Computed values

GdMoO4F (P21/c)
functional: r2SCAN meta-GGA
elastic constant (C11): 134 GPa
elastic constant (C12): 65.4 GPa
elastic constant (C13): 60.4 GPa
elastic constant (C22): 135 GPa
elastic constant (C23): 54.4 GPa
elastic constant (C33): 147 GPa

Ca3ScAu4 intermetallic (P4/mmm)
functional: r2SCAN meta-GGA
elastic constant (C11): 93.6 GPa
elastic constant (C12): 56.2 GPa
elastic constant (C13): 49.3 GPa
elastic constant (C33): 98.7 GPa
elastic constant (C44): 24.4 GPa
elastic constant (C66): 32.9 GPa